{"compound": "ZrBrCl", "space_group": "#11", "system": "2D form, 2-layer slab", "method": "HSE03", "ionization energy [eV]": 4.70}
{"compound": "Pb2CdSeTe2", "space_group": "#44", "system": "(010)-oriented surface, d_slab = 6.2 Å", "method": "MS-PBEl", "ionization energy [eV]": 4.46}
{"compound": "KIO2F2", "space_group": "Pca21", "system": "(100) surface, 4.1 Å film", "method": "PBEsol", "ionization energy [eV]": 6.98}
{"compound": "SrHOBr", "space_group": "#186", "system": "(11-20)-oriented surface, d_slab = 8.3 Å", "method": "r2SCAN+D3(BJ)", "ionization energy [eV]": 6.26}
{"compound": "BeHgZn2S4", "space_group": "#160", "system": "(11-20)-oriented surface, d_slab = 5.6 Å", "method": "r2SCAN", "ionization energy [eV]": 6.29}
{"compound": "Ga3Al2P4Sb", "space_group": "#160", "system": "(11-20)-oriented surface, d_slab = 7.9 Å", "method": "LDA", "ionization energy [eV]": 5.28}
{"compound": "K2CaSn2S4", "space_group": "#12", "system": "(100)-oriented surface, d_slab = 13.0 Å", "method": "HISS", "ionization energy [eV]": 4.57}
{"compound": "ZnSe", "space_group": "R3m", "system": "(11-20) surface, 4.0 Å film", "experimental value": "ZnSe (F-43m): ionisation energy 6.7 eV (sum of band gap and electron affinity)", "method": "r2SCAN", "ionization energy [eV]": 6.23}
{"compound": "Gd3CuO6", "space_group": "#2", "system": "(110)-oriented surface, d_slab = 11.8 Å", "method": "PBEsol", "ionization energy [eV]": 5.48}
{"compound": "VSn2S5Se", "space_group": "#8", "system": "2D form, 2-layer slab", "method": "r2SCAN+D3(BJ)", "remark": "doubtful", "ionization energy [eV]": 6.30}
{"compound": "KMnCl3", "space_group": "#127", "system": "(100)-oriented surface, d_slab = 10.3 Å", "method": "r2SCAN", "remark": "not the ground state", "ionization energy [eV]": 5.90}
{"compound": "Li2TiN2", "space_group": "#164", "system": "(11-20)-oriented surface, d_slab = 6.1 Å", "method": "LDA", "ionization energy [eV]": 4.08}
{"compound": "InAl2As2Sb", "space_group": "#119", "system": "(100)-oriented surface, d_slab = 10.6 Å", "method": "HSE06", "ionization energy [eV]": 5.28}
{"compound": "Ag3AsS4", "space_group": "Pmn21", "system": "(100) surface, 7.7 Å film", "method": "MS0", "ionization energy [eV]": 5.95}
{"compound": "SbS2", "space_group": "#12", "system": "2D form, 1L", "method": "r2SCAN+D3(BJ)", "ionization energy [eV]": 5.00}
{"compound": "RbBrF6", "space_group": "#166", "system": "(11-20)-oriented surface, d_slab = 11.7 Å", "method": "LDA", "ionization energy [eV]": 8.43}
{"compound": "CdHg2Zn2Se5", "space_group": "#160", "system": "(11-20)-oriented surface, d_slab = 6.3 Å", "method": "HISS", "ionization energy [eV]": 6.34}
{"compound": "TlSe-type TlInTe2", "space_group": "#140", "system": "(101)-oriented surface, d_slab = 8.1 Å", "method": "HSE06", "ionization energy [eV]": 5.09}
{"compound": "BeCN2", "space_group": "#119", "system": "(100)-oriented surface, d_slab = 14.8 Å", "method": "HSE06", "ionization energy [eV]": 6.86}
{"compound": "MgCuP", "space_group": "P63mc", "system": "(11-20) surface, 3.9 Å film", "method": "r2SCAN", "ionization energy [eV]": 4.01}
{"compound": "LaHfSbO6", "space_group": "#149", "system": "(11-20)-oriented surface, d_slab = 5.4 Å", "method": "HSEsol", "ionization energy [eV]": 7.76}
{"compound": "Cd2OSe", "space_group": "Cmc21", "system": "(100) surface, 7.5 Å film", "method": "r2SCAN+D3(BJ)-ATM", "ionization energy [eV]": 6.08}
{"compound": "HfTeSe4", "space_group": "#10", "system": "2D form, 1L", "method": "vdW-DF2", "ionization energy [eV]": 5.93}
{"compound": "Mg8SiSn3", "space_group": "#221", "system": "(111)-oriented surface, d_slab = 11.5 Å", "method": "HISS", "ionization energy [eV]": 3.61}
{"compound": "ZrSeTe", "space_group": "#8", "system": "2D form, 1L", "method": "r2SCAN+rVV10", "ionization energy [eV]": 5.03}
{"compound": "InGaS2", "space_group": "C2/c", "system": "(100) surface, 11.7 Å film", "method": "MGGAC", "ionization energy [eV]": 5.46}
{"compound": "BaSrTe2", "space_group": "#123", "system": "(110)-oriented surface, d_slab = 13.6 Å", "method": "rev-vdW-DF2", "ionization energy [eV]": 4.54}
{"compound": "AgInP2Se6", "space_group": "#163", "system": "2D form, 1L", "method": "r2SCAN+rVV10", "ionization energy [eV]": 5.64}
{"compound": "CsCdInP2", "space_group": "C2/m", "system": "(100) surface, 6.8 Å film", "method": "r2SCAN+SOC", "ionization energy [eV]": 3.56}
{"compound": "wurtzite AlP", "system": "(11-20)-oriented surface, d_slab = 3.9 Å", "method": "PBEsol", "ionization energy [eV]": 6.01}
{"compound": "SnSiGe2", "space_group": "#26", "system": "(010)-oriented surface, H-passivated thin film, t = 21.3 Å", "method": "HSE06", "ionization energy [eV]": 4.40}
{"compound": "Ca2CdBi2", "space_group": "Cmc21", "system": "(010) surface, 17.5 Å film", "method": "HSE06", "ionization energy [eV]": 3.34}